Computed values

Calculations on BaSr$_{2}$CaSb$_{2}$O in I4mm with DFT (LDA) yield a cell volume per atom of 29.3 Å³ per atom.
Calculations on Ti$_{5}$NbAl$_{6}$ in Immm with DFT-PBEsol yield a cell volume per atom of 15.9 Å³ per atom.
With DFT-r2SCAN, we obtain for Pd$_{2}$Bi in Cmc2$_{1}$ a cell volume per atom of 19.0 Å³ per atom.
With DFT-r2SCAN, we obtain for Cu$_{7}$Ge in Immm a cell volume per atom of 11.9 Å³ per atom.